Simulation summary

NiPaU2S5 (Cmc21) | DFT (r2SCAN) | bare plasma frequency ωpl: 0.99 eV | √⟨v_F²⟩: 1.71 ×10⁵ m/s | ρλ: 110 ×10⁻¹⁶ Ω m² | minimum plasma frequency: 0.43 eV | ωp,max: 1.30 eV | resistivity–mean free path product along the best axis: 63.9 ×10⁻¹⁶ Ω m²